First-principles data

formula  case  method  remark  log10 of the Eyring rate per bond in s⁻¹ (80 °C, 1 mol/L of etchant)
aqueous cleavage of the Si-O bond of Si(OSiH3)2(SiH3)-OSiH3 (a cluster model of silicon's native oxide) by HF2⁻  associative pathway, 3 additional explicit waters, etchant concentration 1 mol/L  ωB97M-V/C-PCM//B3LYP-D4  this method missed its lab check; the change with temperature is unreliable  2.7
aqueous-phase scission of the gallium–phosphorus bond in Ga(OH)2(H2O)-PH2 (a molecular model for GaP) by the OH⁻ ion  6 extra explicit H2O, [etchant] = 1 M, hydrolysis pathway  ωB97M-V/C-PCM//B3LYP-D4  this method missed its lab check; the change with temperature is unreliable; the metal has fewer neighbors than in many solids, so may react far more easily than its film; the metal may hold too few waters; ωB97M-V's barriers on metals are below measured ones  0.4